Simulation summary

At the HSEsol level, tetragonal InTlAg2I4 (I422) (remark: doubtful: it includes the strain energy of another functional's geometry) shows a mixing energy relative to AgTlI2 and AgInI2 in the I4/mcm structure of 0.396 meV/atom.